With WC, we obtain for orthorhombic Au$_{2}$Cu (Cmcm) (remark: doubtful: it includes the strain energy of another functional's geometry) an energy relative to the I4/mmm order of 19.01 meV/atom.
Calculations on Sc2CoAl (P4/mmm) (on the lattice of Sc2CoIn) with HISS yield a density of states within about 0.2 eV of the Fermi level of 0.318 states/eV per atom, a spin polarisation near the Fermi level of -6.95 % and a largest spin moment on one atom of 1.750 μB.
With GFN1-xTB (tight binding), we obtain for Ga3Al2P3As2 (R3m) a volume of 22.3 Å³/atom.
Calculations on orthorhombic TiTaCo$_{4}$Pt$_{2}$ (Pmm2) with PET-OMat-S (machine-learned potential) yield a lowest optical phonon at the zone centre (negative if imaginary) of 101.4 cm⁻¹.
Calculations on monoclinic W$_{4}$SeTe$_{7}$ (Pm) with rev-vdW-DF2 yield a volume of 24.9 Å³/atom.
Calculations on monoclinic Al$_{2}$SeS (P2/m) with GGA-PBEsol yield a density of 2.795 g/cm³, a mean distance to the nearest neighbour of 2.346 Å, a lattice constant a of 5.599 Å, a lattice constant b of 3.702 Å, a lattice constant c of 9.460 Å and a β of the conventional cell of 91.38 °.
Calculations on monoclinic C$_{18}$H$_{10}$Br$_{2}$N$_{2}$O$_{4}$ (P2$_{1}$/c) (at 0.5 GPa) with r2SCAN+rVV10 (remark: doubtful: the cell's symmetry or starting geometry may have kept it from a lower structure) yield a computed band gap of 0.00 eV.
Calculations on Ag2AlTe4Zn (Fmm2) with r2SCAN+SOC yield a density of states within about 0.4 eV of the Fermi level of 0.399 states/eV per atom.
Calculations on MgMnSe2 (P-4m2) with TASK yield an electron effective mass of 1.57 m_e.
With DFT-LDA, we obtain for monoclinic TiHfZrTaSe$_{8}$ (Cm) (at 4 GPa) a computed band gap of 0.00 eV.
With HSE06@PBE, we obtain for Li5PS4Cl2 (Amm2) (-1.5% uniaxial strain along [010]) a computed smallest direct gap of 3.821 eV.
With GGA-PBEsol, we obtain for MgZn2O3 (P3m1) (+1.2% uniaxial strain along [11-20]) an energy relative to the unstrained cell of 0.655 meV/atom and a uniaxial stress, positive in tension of 1.407 GPa.
Calculations on orthorhombic PtPd$_{2}$Al (Fmmm) (-2% uniaxial strain along [100]) with MACE-MPA-0 (machine-learned potential) yield a volume of 15.1 Å³/atom.
With CAM-B3LYP, we obtain for monoclinic SnPtSe$_{4}$ (C2/m) an onset of strong absorption (10 per μm) of 4.309 eV, a reflectance at 589 nm of 24.52 %, a refractive index at 589 nm of 2.962, an extinction coefficient at 589 nm of 0.000, a refractive index at 193 nm of 2.912 and an extinction coefficient at 193 nm of 1.918.
Calculations on zircon-type ScPO4 (I41/amd) with r2SCAN meta-GGA (remark: doubtful) yield an electron effective mass of 2.79 m_e.
With SevenNet-l3i5+D3(BJ) (machine-learned potential), we obtain for triclinic C$_{16}$H$_{22}$Br$_{6}$F$_{2}$Sb$_{2}$Sn (P$\bar{1}$) a shear modulus (Hill average) of 4.12 GPa, a Young's modulus (Hill average) of 10.96 GPa and a Poisson's ratio (Hill average) of 0.329.
Calculations on orthorhombic PtSiGe (Imma) with MACE-MPA-0 (machine-learned potential) yield a volume of 17.6 Å³/atom.
Calculations on LiBa4Bi3O12 (Im-3m) (-1% uniaxial strain along [111]) with MACE-MPA-0 (machine-learned potential) yield a volume of 16.0 Å³/atom.
Calculations on hexagonal Ti$_{6}$CuTe$_{2}$ (P$\bar{6}$2m) with SG4 yield a volume of 17.1 Å³/atom.
Calculations on triclinic C$_{6}$H$_{16}$B$_{2}$Cl$_{4}$N$_{2}$ (P$\bar{1}$) (+3% biaxial strain in the (001) plane) with r2SCAN+D3(BJ) (remark: doubtful) yield a hole mass (harmonic mean over directions) of 4.189 m_e.
Calculations on trigonal K$_{2}$MoF$_{6}$ (P$\bar{3}$m1) with MACE-MPA-0 (machine-learned potential) yield a shear modulus (Hill average) of 6.81 GPa, a Young's modulus (Hill average) of 17.74 GPa, an elastic constant C11 of 40.91 GPa, an elastic constant C12 of 11.26 GPa, an elastic constant C13 of 6.00 GPa and an elastic constant C33 of 17.94 GPa.
With GGA-PBEsol, we obtain for Cu2CrGaO4 (P-3m1) (spins 120° spiral) a mean distance to the nearest neighbour of 1.873 Å.
With GGA-PBEsol, we obtain for orthorhombic CoNiInSb (Pmma) (-1.5% biaxial strain in the (100) plane) a lattice constant a of 5.087 Å, a lattice constant b of 3.890 Å, a lattice constant c of 6.693 Å, a density of 8.882 g/cm³, a mean distance to the nearest neighbour of 2.542 Å and a shortest distance from Ni to its first shell of neighbours of 2.544 Å.
Calculations on BeMnO2 (I-42d) with GGA-PBEsol (remark: not the ground state) yield a formation energy of -1.95 eV/atom.